First-principles data

At the MACE-MPA-0+D3(BJ) (machine-learned potential) level, Ga<sub>2</sub>TeSe (P3m1) (remark: without LO-TO splitting) shows a top zone-centre optical mode of 272 cm⁻¹.
According to EAM (force field), Fe2Pt3Ni (P2/m) (remark: without LO-TO splitting) has a top zone-centre optical mode of 238 cm⁻¹.